Calculated properties

With SevenNet-l3i5 (machine-learned potential), we obtain for Bi2S3 (R-3c, rhombohedral) an E_f of -0.34 eV/atom. Experimentally, Bi2S3 (bismuthinite, Pnma) has a formation enthalpy of -143.1 kJ/mol.

Calculations on Mg3Pt7 (C2/m, monoclinic) with r2SCAN+D3(BJ) yield an average volume per atom of 15.0 Å³/atom.

With optB88-vdW, we obtain for Ga substituting for Si (site 1 of 2) in δ′-SrSiO3 (P21/c) (1 in 8) a total spin moment m_s of the cell of 1 μ_B and a maximum atom-resolved spin moment of 0.488 μ_B.

Calculations on a neutral Sc-site vacancy (VSc) in ScSbO4 (C2/c, monoclinic) (24-atom host supercell) with AM05 yield a theoretical maximum gap around the Fermi energy of 2.036 eV and a theoretical occupied-unoccupied gap of 0.000 eV.

Calculations on KZrF5 (Immm) with LDA (remark: doubtful) yield an electron effective mass m* of 2.62 m_e.

Calculations on ZrPtPd4 (F-43m, cubic) with r²SCAN yield an electronic DOS in a window of about ±0.4 eV centered on the Fermi energy of 0.619 states/eV per atom, a G_VRH of 71.70 GPa, a Hill-averaged Young's modulus of 191.5 GPa, an elastic modulus C11 of 280.6 GPa, an elastic modulus C12 of 150.1 GPa and an elastic modulus C44 of 76.36 GPa.

With PBEsol+D3(BJ), we obtain for the (10-11) surface of Mg4Zn3 (P63/m, hexagonal) (t_film = 7.7 Å) a workfunction of 3.45 eV.

With r²SCAN, we obtain for an Ir substitutional on Nb (IrNb) in Nb3Au (Pm-3n, cubic) (on 1 of 24 sublattice sites) a unit-cell parameter a of 5.203 angstrom, an average nearest-neighbor distance at the 14-coordinate dopant site of 3.001 angstrom and a volume change per atom of -0.801 %.